C6N4 (P21/c), +1.6% biaxial strain in the (010) plane; rev-vdW-DF2 (remark: doubtful); directionally averaged hole effective mass (harmonic mean) 2.199 m_e
Cs3SO4H (P-43m), +2% uniaxial strain along [111]; DFT (PBEsol); directionally averaged hole effective mass (harmonic mean) 0.508 m_e; energy difference ΔE with respect to the unstrained lattice 0.635 meV atom⁻¹; uniaxial stress (+ tensile, − compressive) 0.544 GPa
AuPbSeF (P4/nmm); DFT (PBEsol); directionally averaged hole effective mass (harmonic mean) 0.349 m_e; arithmetic mean of the Voigt and Reuss shear moduli 24.80 GPa; VRH Young's modulus 66.91 GPa; single-crystal elastic constant C11 116.8 GPa; single-crystal elastic constant C12 66.71 GPa
IrNTe (P2₁/c, monoclinic); DFT (PBEsol) (remark: doubtful); directionally averaged hole effective mass (harmonic mean) 0.475 m_e
Ge2Si3 (Imma), +1% biaxial strain in the (010) plane; r2SCAN meta-GGA; directionally averaged hole effective mass (harmonic mean) 0.165 m_e; energy difference ΔE with respect to the unstrained lattice 2.529 meV atom⁻¹; direction-averaged in-plane stress σip (positive for tension) 1.990 GPa
beta-quartz GeO₂; DFT (PBEsol) (remark: doubtful); directionally averaged hole effective mass (harmonic mean) 3.478 m_e
BrI (Cmcm, orthorhombic), -3% (001) biaxial strain, out-of-plane dimension fixed; optPBE-vdW (remark: doubtful: it relaxed to a cell whose proportions differ from the given one's by over 8%); directionally averaged hole effective mass (harmonic mean) 0.489 m_e; energy difference ΔE with respect to the unstrained lattice 5.342 meV atom⁻¹; direction-averaged in-plane stress σip (positive for tension) -0.636 GPa
Ge2SSe (Pmn21), -0.8% biaxial strain in the (010) plane; r2SCAN+rVV10; directionally averaged hole effective mass (harmonic mean) 0.322 m_e
CH₇N₇O₄ (Pc, monoclinic), biaxial ε∥ = +0.75%, (001) plane; r2SCAN+D3(BJ) (remark: doubtful); directionally averaged hole effective mass (harmonic mean) 4.823 m_e
orthorhombic I (Cmce, orthorhombic); PBEsol+D3(BJ) (remark: doubtful); directionally averaged hole effective mass (harmonic mean) 0.154 m_e
C4H12F4O2Se2Sn2 (P-1); r2SCAN+D3(BJ)-ATM; directionally averaged hole effective mass (harmonic mean) 2.330 m_e
BaAgAlF₆ (P312, trigonal), pressure: 1.5 GPa; r2SCAN meta-GGA (remark: doubtful); directionally averaged hole effective mass (harmonic mean) 8.553 m_e